## rutile niobium dioxide
PBE results
density of states within about 0.2 eV of the Fermi level: 0.521 states/eV per atom

## Cd (P6/mmm)
PBE+D3 results
density of states within about 0.2 eV of the Fermi level: 0.371 states/eV per atom

## YScSb4 (Amm2), -3.6% biaxial strain in the (100) plane
optB88-vdW results
density of states within about 0.2 eV of the Fermi level: 0.587 states/eV per atom
energy relative to the unstrained cell: 6.470 meV/atom
mean in-plane stress, positive in tension: -0.060 GPa

## Fe2 O1 Se1 (R-3m)
PBEsol results
remark: not the ground state
density of states within about 0.2 eV of the Fermi level: 0.879 states/eV per atom
mean Fermi velocity: 2.315 10⁵ m/s
spin polarisation near the Fermi level: -43.20 %
largest spin moment on one atom: 2.912 μB